First-principles data

Formula  Symmetry  Theory  Remark  ΔHf [eV per atom]
CdLiO2Rb  No. 156  r²SCAN  -  -1.42
STe2Ti  No. 11  DFT-LDA  doubtful: it includes the strain energy of another functional's geometry  -0.75
Bi2S2Te  No. 12  rVV10  doubtful: it relaxed to a cell whose proportions differ from the given one's by over 8%  -0.34
AlPtZn2  No. 123  rVV10+SOC  doubtful: it includes the strain energy of another functional's geometry  -0.35
Cs4H4S3Te  No. 8  r²SCAN  -  -0.74
CmPd2  Fd-3m  GGA-PBEsol  not the ground state  -0.78
C2GeMo4Sb  No. 187  r²SCAN  -  -0.02
AgPdZn3  No. 15  GGA-PBEsol  -  -0.25